First-principles data

| formula | space group | case | theory | result |
|---|---|---|---|---|
| Ti$_{3}$VO$_{8}$ | Immm | neutral O self-interstitial (O$_{\mathrm{i}}$), relative to the pure elements, supercell of 36 atoms | PBEsol | defect formation energy 0.80 eV |
| OsTlO$_{3}$(11$\bar{2}$0) slab | R$\bar{3}$ | slab thickness = 8.2 Å | HISS | calculated smallest direct gap 0.305 eV |